DFT results

At the r2SCAN meta-GGA level, a Si dangling bond (backed by two O and one Si) with added OH near the interface of SiO2 on Si(111) (1.4 Å deep in a-SiO2, measured from interface 1) (remark: one site in one model; the site was built around H, so may be tight; a lower structure may be missing; not checked against measurements) shows a BE relative to a free OH radical (positive = bound), charge state 0 initial and final of 5.79 eV, a binding energy (positive if bound) relative to a free OH radical, Fermi level at the VBM of Si of 5.46 eV, an OH-radical binding energy, positive if bound, Fermi level at the gap center of Si of 5.79 eV and an E_b (>0 bound, free OH radical reference) with E_F at the CBM of Si of 5.79 eV.